formula & space group & functional & result \\
\hline
ZnBi$_{2}$O$_{5}$ & #61 & r²SCAN & calculated electronic band gap 0.74 eV \\
Te$_{2}$Se & #160 & r2SCAN+rVV10 & electron effective mass for density of states calculations 0.58 m₀; 300 K effective density of conduction-band states N$_{C}$ 1.1e+19 per cm³; energy of the next conduction band above the lowest one 0.51 eV; m$_{h}$ 0.41 m₀; DOS effective mass m*$_{DOS}$ (holes) 2.3 m₀; effective DOS N$_{v}$ (T = 300 K) 8.7e+19 per cm³ \\
In$_{2}$AuPdBa & #129 & r²SCAN & imaginary part of the interband dielectric function at 3 eV 5.6; imaginary part of the interband dielectric function at 5 eV 5.1 \\
Sc$_{2}$MgSe$_{3}$ & #71 & r²SCAN & ħω_p 3.85 eV; square root of the mean-square Fermi velocity 4.79 ×10⁵ m/s; ρ$_{0λ}$ product 16.8 ×10⁻¹⁶ Ω m²; minimum unscreened plasma frequency 2.32 eV; ω$_{p}$,max 4.75 eV; ρ × λ (best axis) 12.1 ×10⁻¹⁶ Ω m² \\